Formula; Symmetry; System; Functional; Remark; Result
cubic RuSi; #221; Pd diffusing by the vacancy mechanism, substitutional on the Si site, paired with V_Si; r2SCAN meta-GGA; "not checked against measurements; activation energies built on it missed their lab check"; "migration barrier in all three dimensions 3.14 eV; E_saddle,max (solute hops) − E_min (solute–vacancy pair) 3.14 eV"
cubic ScAl; #221; Mn diffusing by the vacancy mechanism, substitutional on the Al site, paired with V_Al; optB86b-vdW on r²SCAN geometries; "not checked against measurements; the whole cell distorts, so it may depend on the cell's size; an upper bound; activation energies built on it missed their lab check"; "migration barrier in all three dimensions 2.62 eV; E_saddle,max (solute hops) − E_min (solute–vacancy pair) 1.72 eV"
diffusion of the pair of substitutional Mo and a vacancy on Si sites along the Σ11 (113)[1-10] symmetric tilt grain boundary in fluorite NiSi2; -; -; DFT (PBEsol); not checked against measurements; "diffusion barrier along [1-10] 2.04 eV; diffusion barrier along [33-2] 2.58 eV"
diffusion of the pair of substitutional C and a vacancy on Si sites along the (114)[1-10] symmetric tilt grain boundary in C11b WSi2; -; -; RPBE; not checked against measurements; "diffusion barrier along [1-10] 1.58 eV; diffusion barrier along [22-1] 2.90 eV; migration barrier along the easiest direction, referenced to bulk -0.21 eV; migration barrier in the easiest direction minus the bulk's, plus the segregation energy -3.18 eV"
GaAs; -; Se–vacancy pair moving on the As sublattice, path: the lowest for long-range travel, charge -2; HSE06 hybrid DFT; -; activation energy for migration 3.11 eV
hexagonal TiB2; #191; Sc diffusing by the vacancy mechanism, substitutional on the Ti site, paired with V_Ti; RPBE on r²SCAN geometries; "not checked against measurements; activation energies built on it missed their lab check"; "in-plane migration barrier, (001) plane 5.75 eV; upper limit on the migration energy for diffusion in all three dimensions 8.98 eV; E_saddle,max (solute hops) − E_min (solute–vacancy pair) 5.00 eV"
cubic Au; #225; Cd diffusing by the vacancy mechanism, substitutional on the Au site, paired with V_Au; RPBE on r²SCAN geometries; not checked against measurements; "migration barrier in all three dimensions 0.44 eV; E_saddle,max (solute hops) − E_min (solute–vacancy pair) 0.35 eV; impurity–vacancy binding energy (positive if attractive) 0.03 eV"
cubic HfC; #225; Ru diffusing by the vacancy mechanism, substitutional on the C site, paired with V_C; PBEsol on r²SCAN geometries; "not checked against measurements; activation energies built on it missed their lab check"; "migration barrier in all three dimensions 2.58 eV; E_saddle,max (solute hops) − E_min (solute–vacancy pair) 0.41 eV"